Computed values

At the r²SCAN+rVV10 level, a C atom (bonded to 3 H and C; one of 2 alike) of intact adsorbed AlMe2(OiPr) on (2×1)-reconstructed Si(100) surface with one Si–NH₂ and one Si–H per dimer, all Si–NH₂ on the same side of the row (areal coverage of 0.85 per square nanometer) shows a bond length C-H of 1.09 Å, a bond length C-C of 1.52 Å and a height above the adsorbate-free surface's top heavy atom of 3.4 Å.
At the r²SCAN+rVV10 level, a C atom (in C4H10InO3; bonded to 2 H, O and C) of the adsorbed product of the step O-InEt2* + O3 → O-InEt(OOOEt)* (earlier: InEt3 binds at O-H and loses Et as C2H6) on silanol-terminated SiO₂ (α-cristobalite, (101) face) with 4.9 single ≡Si–OH sites per nm² (areal coverage of 0.61 per square nanometer) (remark: the product may have lower forms) shows a bond length C-H of 1.09 Å, a bond length C-O of 1.45 Å, a bond length C-C of 1.51 Å and a height above the adsorbate-free surface's top heavy atom of 1.6 Å.
According to r²SCAN+rVV10, a C atom (in C10H14IrO4; bonded to 3 H and C; one of 4 alike) of the adsorbed product of the step O-H* + Ir(acac)3 → O-Ir(acac)2* + Hacac on OH-terminated m-HfO₂(-111) (terminal OH: 2.3 nm⁻², bridging OH: 2.3 nm⁻²) (areal coverage of 0.76 per square nanometer) (remark: the product may have lower forms) has a bond length C-H of 1.09 Å, a bond length C-C of 1.50 Å and a height above the adsorbate-free surface's top heavy atom of 1.9 Å.
According to r²SCAN+rVV10, a C atom (in C2H3O2; bonded to 3 H and C) of reacted acetic acid (split into C2H3O2 (on Zn) and H (on F)) on fluorinated wurtzite ZnO(0001), with 5.6 bridging F per nm² (areal coverage of 0.92 per square nanometer) (remark: the slab has an unscreened polarization field; other products may be lower) has a bond length C-H of 1.09 Å, a bond length C-C of 1.49 Å and a height above the adsorbate-free surface's top heavy atom of 2.6 Å.
According to r²SCAN+rVV10, a C atom (bonded to H and 2 N; C-N 1.33 Å) of intact adsorbed 1,2,4-triazole on OH-terminated anatase TiO₂(001) (4.7 terminal OH nm⁻²) (areal coverage of 0.78 per square nanometer) (remark: the real surface's full reconstruction is left out) has a bond length C-H of 1.08 Å and a height above the adsorbate-free surface's top heavy atom of 2.4 Å.